Computed values

[LAK on r2SCAN geometries] Ce_Mg-doped MgZnO₂ (Pmc21) at 6.25% site fraction, 1.3×10²¹ Ce/cm³, ordered alloy supercell, periodic charge-neutral doping, pristine r2SCAN lattice constants, SOC not included (remark: not checked against measurements): mean position of the majority-spin Ce d resonance in the conduction band with respect to the valence band top = 6.30 eV, lower band edge of the majority-channel Ce d resonance in the conduction band with respect to the VBM = 6.20 eV, top of the majority-spin Ce d level in the conduction band above the valence band edge = 6.47 eV, filling of the majority-spin cerium d level in the conduction band = 0.0 %, Ce character of the majority spin Ce d-derived conduction-band level = 52 %